DFT results

additional C atom in a-Ru50Ta50, mean over cells, without zero-point energy / r2SCAN meta-GGA (remark: not checked against measurements; a learned potential made the glass) / solution energy at the most stable site (per atom, from diamond): -0.94 eV
additional H atom in a-TiSi, in one cell, at the most stable site, with nearby atoms Ti 1.86, Ti 1.89, Ti 1.92, Ti 1.93 Å away, without zero-point energy / r2SCAN meta-GGA (remark: not checked against measurements; a learned potential made the glass) / incorporation energy per atom at the most stable site (H2 gas reference): -0.51 eV